First-principles data

crystal; space group; system; functional; remark; result
4H-SiC; P63mc; Si on C's site next to Ti on Si's site, 4H polytype, charge +3, spin 1/2, on the quasi-cubic site of C and the quasi-cubic site of Si, about Cs symmetry, nucleus: Si with 4 C at 1.85 to 1.92 Å, 2.81 Å from the atom with the most spin, mean of 2 alike; DFT-HSE06; the ground state is unsure; "net unpaired spin inside the atomic Voronoi polyhedron 0.002 electrons; l = 0 projected spin population in the atom's PAW sphere 0.001 electrons"
Ni2Al3; P-3m1, trigonal; O at a vacancy of Ni near Ni on Al's site, replacing one 1a Al atom; PBEsol + defect scattering theory; "not checked against measurements; it's magnetic in only some functionals"; Δρ0,avg/c in the dilute limit 39.9 μΩ cm per at.%